Task: estimate the r2SCAN+rVV10 result for a self-supporting (112)-cut sheet of tetragonal anatase (I41/amd) TiO$_{2}$ made up of 10 layers of cations (bare) (remark: not checked against measurements).
Answer: surface stress σ$_{s}$ parallel to the 5.34 Å side of the cell (+ tensile, − compressive) -1.43 N/m, surface stress perpendicular to the 5.34 Å cell edge (tensile positive) -0.06 N/m and absolute off-diagonal component of the surface stress tensor, with one axis along the 5.34 Å cell edge 0.00 N/m